crystal & symmetry & system & method & remark & result \\
\hline
β-Ga$_2$O$_3$ & C2/m, no. 12 & (C$_{\mathrm{O}}$ + V$_{\mathrm{O}}$) complex, on the O site with 3 Ga neighbours at a mean 1.91 Å and the O site with 4 Ga neighbours at a mean 2.01 Å, net spin 0 μB at charge +2 and 1 μB at charge +1, in a metastable form at charge +2 & r2SCAN meta-GGA & one charge is never the lowest (negative U); such values missed their lab check & reorganisation energy λ for q = +2, starting at the q = +1 equilibrium geometry 0.82 eV; Huang–Rhys factor in charge state +2, starting from the geometry of charge state +1 17; energy of the effective phonon mode at charge +2, 1D configuration coordinate for the +2/+1 transition 39 meV; reorganisation energy λ for q = +1, starting at the q = +2 equilibrium geometry 0.86 eV; Huang–Rhys factor in charge state +1, starting from the geometry of charge state +2 18; energy of the effective phonon mode at charge +1, 1D configuration coordinate for the +2/+1 transition 40 meV \\
β-Si$_3$N$_4$ & - & (B$_{\mathrm{Si}}$ + C$_{\mathrm{Si}}$) complex, net spin 2 μB at charge +1 and 1 μB at charge 0, in a metastable form at charge 0 & r2SCAN meta-GGA & from an extrapolated curve; such values missed their lab check & reorganisation energy λ for q = +1, starting at the q = 0 equilibrium geometry 0.72 eV; Huang–Rhys factor in charge state +1, starting from the geometry of charge state 0 11 \\
luzonite Ga$_3$AlAs$_4$ & - & Ru$_{\mathrm{Al}}$, an ordered alloy & HSE06 hybrid DFT & unreliable, as a larger cell changes the relaxation energy greatly & Franck–Condon relaxation energy on electron trapping by the +1 charge state 0.19 eV; average phonon energy for electron capture in charge state +1 21 meV \\
zinc-blende SiGe & - & (V$_{\mathrm{Ge}}$ + V$_{\mathrm{Ge}}$) complex, an ordered alloy, net spin 1 μB at charge -1 and 0 μB at charge -2 & r2SCAN meta-GGA & the same atoms are lower as another defect; such values missed their lab check & reorganisation energy λ for q = -1, starting at the q = -2 equilibrium geometry 0.08 eV; Huang–Rhys factor in charge state -1, starting from the geometry of charge state -2 6.6; energy of the effective phonon mode at charge -1, 1D configuration coordinate for the -1/-2 transition 12 meV; reorganisation energy λ for q = -2, starting at the q = -1 equilibrium geometry 0.16 eV; Huang–Rhys factor in charge state -2, starting from the geometry of charge state -1 10; energy of the effective phonon mode at charge -2, 1D configuration coordinate for the -1/-2 transition 15 meV \\
cubic BAs & F$\bar{4}$3m, no. 216 & K$_{\mathrm{B}}$ & r2SCAN with HSE06 band edges & not converged with the cell's size; unreliable, as a larger cell changes the relaxation energy greatly & lattice relaxation energy for hole capture by the -1 charge state 0.20 eV; mean energy of the phonons coupled to hole capture by a centre of charge -1 40 meV \\
diamond-cubic Ge & - & (C$_{\mathrm{Ge}}$ + S$_{\mathrm{Ge}}$) complex, net spin 1 μB at charge +1 and 0 μB at charge 0 & HSE06 hybrid DFT & such values missed their lab check & reorganisation energy λ for q = +1, starting at the q = 0 equilibrium geometry 0.10 eV; Huang–Rhys factor in charge state +1, starting from the geometry of charge state 0 5.0; energy of the effective phonon mode at charge +1, 1D configuration coordinate for the +1/0 transition 21 meV; reorganisation energy λ for q = 0, starting at the q = +1 equilibrium geometry 0.11 eV; Huang–Rhys factor in charge state 0, starting from the geometry of charge state +1 4.9; energy of the effective phonon mode at charge 0, 1D configuration coordinate for the +1/0 transition 22 meV \\
monoclinic HfO$_2$ & P2$_1$/c, no. 14 & (Nb$_{\mathrm{Hf}}$ + H$_{\mathrm{i}}$) complex, net spin 0 μB at charge +2 and 1 μB at charge +1, in a metastable form at charge +1 & r2SCAN meta-GGA & the pair isn't bound at some charges; such values missed their lab check & reorganisation energy λ for q = +2, starting at the q = +1 equilibrium geometry 0.84 eV; Huang–Rhys factor in charge state +2, starting from the geometry of charge state +1 14; energy of the effective phonon mode at charge +2, 1D configuration coordinate for the +2/+1 transition 54 meV; reorganisation energy λ for q = +1, starting at the q = +2 equilibrium geometry 0.83 eV; Huang–Rhys factor in charge state +1, starting from the geometry of charge state +2 14; energy of the effective phonon mode at charge +1, 1D configuration coordinate for the +2/+1 transition 53 meV \\
c-Si & - & (Bi$_{\mathrm{Si}}$ + Te$_{\mathrm{Si}}$) complex, net spin 0 μB at charge +3 and 1 μB at charge +2 & r2SCAN meta-GGA & one charge is never the lowest (negative U); the pair isn't bound at some charges; one charge would lose its carrier to a band; such values missed their lab check & reorganisation energy λ for q = +3, starting at the q = +2 equilibrium geometry 0.18 eV; Huang–Rhys factor in charge state +3, starting from the geometry of charge state +2 16; energy of the effective phonon mode at charge +3, 1D configuration coordinate for the +3/+2 transition 11 meV; reorganisation energy λ for q = +2, starting at the q = +3 equilibrium geometry 0.10 eV; Huang–Rhys factor in charge state +2, starting from the geometry of charge state +3 12; energy of the effective phonon mode at charge +2, 1D configuration coordinate for the +3/+2 transition 8 meV \\
zinc-blende GaAs & F-43m & Sn on Ga's site next to a vacancy of Ga, net spin 1 μB at charge -1 and 0 μB at charge -2 & r2SCAN meta-GGA & depends on the cell's size; such values missed their lab check & reorganisation energy λ for q = -1, starting at the q = -2 equilibrium geometry 0.07 eV; Huang–Rhys factor in charge state -1, starting from the geometry of charge state -2 5.9; energy of the effective phonon mode at charge -1, 1D configuration coordinate for the -1/-2 transition 11 meV; reorganisation energy λ for q = -2, starting at the q = -1 equilibrium geometry 0.12 eV; Huang–Rhys factor in charge state -2, starting from the geometry of charge state -1 7.9; energy of the effective phonon mode at charge -2, 1D configuration coordinate for the -1/-2 transition 14 meV \\
bixbyite In2O3 & Ia-3 & N on O's site, net spin 2 μB at charge +3 and 1 μB at charge +2 & r2SCAN meta-GGA & such values missed their lab check & reorganisation energy λ for q = +3, starting at the q = +2 equilibrium geometry 1.01 eV; Huang–Rhys factor in charge state +3, starting from the geometry of charge state +2 34; energy of the effective phonon mode at charge +3, 1D configuration coordinate for the +3/+2 transition 26 meV; energy of the effective phonon mode at charge +2, 1D configuration coordinate for the +3/+2 transition 27 meV \\
alpha-quartz SiO$_2$ & P3$_2$21, no. 154 & (Al$_{\mathrm{Si}}$ + Zr$_{\mathrm{Si}}$) complex, net spin 1 μB at charge 0 and 0 μB at charge -1 & r2SCAN meta-GGA & the pair isn't bound at some charges; from an extrapolated curve; such values missed their lab check & reorganisation energy λ for q = 0, starting at the q = -1 equilibrium geometry 0.69 eV; Huang–Rhys factor in charge state 0, starting from the geometry of charge state -1 18 \\
rutile TiO$_2$ & P4$_2$/mnm, no. 136 & Fe$_{\mathrm{Ti}}$, net spin 4 μB at charge 0 and 5 μB at charge -1 & DD-r2SCAN & depends on the cell's size; from an extrapolated curve; such values missed their lab check & reorganisation energy λ for q = 0, starting at the q = -1 equilibrium geometry 1.03 eV; Huang–Rhys factor in charge state 0, starting from the geometry of charge state -1 24 \\